Calculated properties

ZrRu2P2 [I4/mmm] by r2SCAN => stiffness matrix element C11 380 GPa, stiffness matrix element C12 150 GPa, stiffness matrix element C13 147 GPa, stiffness matrix element C33 385 GPa, stiffness matrix element C44 70.3 GPa, stiffness matrix element C66 155 GPa